DFT results

With RPBE//r²SCAN+rVV10, we obtain for the reaction Hf* + TMEDA(g) → Hf(TMEDA)* (TMEDA = tetramethylethylenediamine) at a top Hf atom (originally bonded to 6 F; already out on the surface, 6.3 Å from its lattice site) on F-terminated m-HfO₂(-111) (18.3 F nm⁻²) (rebuilt surface structure, A_cell = 1.31 nm²) (remark: not checked against measurements; the surface has many rebuilt forms, and lower ones may exist; the surface is metastable, as it has a lower form) a ligand uptake energy (negative = exothermic) of -0.34 eV.